- F on O's site in amorphous Ga-Zn oxide (Ga:Zn = 2:1): HISS (remark: a learned potential made the glass; not checked against measurements; a lower hop is often missed; one hop doesn't show how mobile it is) σ_site of the lowest single-jump barrier for F migration, charge +1 0.41 eV
- interstitial F in amorphous In-Ga-Zn oxide (In:Ga:Zn = 5:1:3): DD-PBE0 (remark: a learned potential made the glass; not checked against measurements; a lower hop is often missed; one hop doesn't show how mobile it is) σ_site of the lowest single-jump barrier for F migration, charge -1 0.36 eV
- V_O defect in amorphous Ga-Zn oxide, Ga/Zn = 1/1: HSE06 (relaxed in HSE06) (remark: a learned potential made the glass; not checked against measurements) standard deviation over sites of the lowest single-hop vacancy migration barrier, charge +2 0.43 eV
- one F atom replacing one O atom in amorphous In-Ga-Zn oxide (In:Ga:Zn atomic ratio 2:1:1): HSE06 (relaxed in HSE06) (remark: a learned potential made the glass; not checked against measurements; a lower hop is often missed; one hop doesn't show how mobile it is) σ_site of the lowest single-jump barrier for F migration, charge +1 0.63 eV
- substitutional F on the O site in amorphous Ga-Zn-O (Ga:Zn = 1:5): DFT (r2SCAN) (remark: a learned potential made the glass; not checked against measurements; a lower hop is often missed; one hop doesn't show how mobile it is) σ_site of the lowest single-jump barrier for F migration, charge +1 0.38 eV
- V_O filled by two H in amorphous In-Ga-O, In:Ga = 1:1: DFT (r2SCAN) (remark: a learned potential made the glass; not checked against measurements) spread (1σ) over sites in the smallest single-hop diffusion barrier of H among the cations, charge state 0 0.45 eV, site-to-site spread (one standard deviation) of the lowest elementary-hop barrier from two metal-coordinated H to one metal-coordinated H plus a hydroxyl in the 0 charge state 0.09 eV
- amorphous indium tin zinc oxide (In:Sn:Zn = 4:1:1 in atomic ratio) with interstitial hydrogen: hybrid DFT (HSE06) (remark: a learned potential made the glass; not checked against measurements; only 5 of 18 sites gave a value; in r2SCAN it would probably ionise first at some sites; a larger cell would probably lower r2SCAN's barrier at most sites) site-to-site spread (SD) of the lowest single-jump barrier, metal-site H to OH, q = -1 0.36 eV
- interstitial F in amorphous In-Zn oxide (In:Zn = 1:3): HSE06 (relaxed in HSE06) (remark: a learned potential made the glass; not checked against measurements; a lower hop is often missed; one hop doesn't show how mobile it is) σ_site of the lowest single-jump barrier for F migration, charge -1 0.37 eV
- H at an interstitial site in amorphous In-Hf oxide (In:Hf = 5:1 at. ratio): HSE06 (relaxed in HSE06) (remark: a learned potential made the glass; not checked against measurements; in r2SCAN it would probably ionise first at some sites) spread (1σ) over sites in the smallest single-hop diffusion barrier of H among the cations, charge state -1 0.35 eV
- Cl on O's site in amorphous In-Ga oxide (In:Ga = 2:1): HISS (remark: a learned potential made the glass; not checked against measurements; a lower hop is often missed; one hop doesn't show how mobile it is) σ_site of the lowest single-jump barrier for Cl migration, charge +1 0.60 eV
- Cl at an interstitial site in amorphous In-Zn oxide (In:Zn = 1:2 at. ratio): HISS (remark: a learned potential made the glass; not checked against measurements; a lower hop is often missed; one hop doesn't show how mobile it is; the sites that gave a value needn't be typical) σ_site of the lowest single-jump barrier for Cl migration, charge -1 0.26 eV
- amorphous indium gallium tin oxide (In:Ga:Sn = 4:1:1 in atomic ratio) with interstitial hydrogen: hybrid DFT (HSE06) (remark: a learned potential made the glass; not checked against measurements; in r2SCAN it would probably ionise first at most sites) spread (1σ) over sites in the smallest single-hop diffusion barrier of H among the cations, charge state -1 0.40 eV
- amorphous indium gallium zinc oxide (In:Ga:Zn = 3:1:1 in atomic ratio) with interstitial oxygen: HISS (remark: a learned potential made the glass; not checked against measurements; it may sooner change its charge at most sites; a lower hop is often missed) standard deviation over sites of the lowest single-hop barrier (charge -2, the spare oxide ion moves on) 0.44 eV, standard deviation over sites of the lowest single-hop barrier (charge 0, the O-O bond passes to another pair of O) 0.28 eV
- O vacancy holding one H in amorphous In-Al oxide (In:Al = 2:1): hybrid DFT (HSE06) (remark: a learned potential made the glass; not checked against measurements) site-to-site spread (SD) of the lowest single-jump barrier, metal-site H to OH, q = +1 0.18 eV
- F interstitial in low-density amorphous InGaZnO4 (5.24 g/cm³): HSE06 (relaxed in HSE06) (remark: a learned potential made the glass; not checked against measurements; a lower hop is often missed; one hop doesn't show how mobile it is) σ_site of the lowest single-jump barrier for F migration, charge -1 0.49 eV